Na2NiO3 in C2/m, species: O2 by r2SCAN+U -> energy cost of O₂ loss 1.73 eV per molecule, weight fraction released as O₂ in the first step 5.2 %
Cd₂SiO₄ (cadmium orthosilicate) in I4̄2m, No. 121 by r2SCAN -> CBM effective mass 0.36 m₀